Calculated properties

[HSE06] monoclinic Ag2Cd2InGa (Pm, No. 6), +3.6% biaxial strain in the (001) plane (remark: doubtful: it relaxed to a cell whose proportions differ from the given one's by over 8%): density of states N(E) averaged over approximately EF ± 0.2 eV = 0.307 states/eV per atom, total energy per atom referenced to zero strain = 16.10 meV per atom, mean in-plane stress (negative in compression) = 3.111 GPa
[r2SCAN] monoclinic Cu2Ni3Sn2 (Cm, No. 8), +3% shear strain between [100] and [010]: density of states N(E) averaged over approximately EF ± 0.2 eV = 0.611 states/eV per atom, total energy per atom referenced to zero strain = 1.008 meV per atom, shear stress component = 0.732 GPa
[SevenNet-l3i5+D3(BJ) (machine-learned potential)] monoclinic Cd2HgZnS4 (Pm, No. 6): volume per atom = 24 Å³ per atom
[PET-OMat-S (machine-learned potential)] Hf5Cd3 (P4/mmm): single-crystal elastic constant C44 = 64.03 GPa, Hill-averaged Poisson ratio = 0.292, longitudinal sound velocity vl (polycrystalline) = 3.436 km s⁻¹, vt (polycrystal) = 1.861 km s⁻¹, Debye characteristic temperature from elastic data = 221.4 K
[HSE06] tetragonal Y2FePt3Si4 (P-4m2, No. 115) (remark: without LO-TO splitting): highest Γ-point phonon frequency = 425 cm^-1
[r2SCAN] hexagonal Sc3SnC2 (P63/mmc, No. 194): calculated band gap = 0.0 eV
[DD-r2SCANH] GeCl2F2 (Fdd2): calculated band gap = 8.9 eV
[HSE06] orthorhombic Mo2VReTe8 (Imm2, No. 44), +1% biaxial strain in the (010) plane: calculated band gap = 0.8 eV
[r2SCAN] rhombohedral Pb4SrTe5 (R-3m, No. 166), -1.6% biaxial strain in the (0001) plane: reciprocal of the direction-averaged inverse hole effective mass = 0.183 mₑ, total energy per atom referenced to zero strain = 3.520 meV per atom, mean in-plane stress (negative in compression) = -0.990 GPa
[r2SCAN] chalcopyrite CdSnAs2: polycrystalline shear modulus in the Voigt-Reuss-Hill approximation = 25.58 GPa, polycrystalline Young's modulus (Hill) = 66.46 GPa, single-crystal elastic constant C11 = 77.58 GPa, single-crystal elastic constant C12 = 43.81 GPa, single-crystal elastic constant C13 = 44.44 GPa, single-crystal elastic constant C33 = 75.45 GPa; vs lab value: Young's modulus 75 GPa
[HSE06+D3(BJ)] monoclinic C24H20O4 (P21/c, No. 14), at 2 GPa: calculated band gap = 0.8 eV
[LDA] trigonal NbMo3CN3 (P3m1, No. 156), +0.8% biaxial strain in the (0001) plane: density of states N(E) averaged over approximately EF ± 0.2 eV = 0.353 states/eV per atom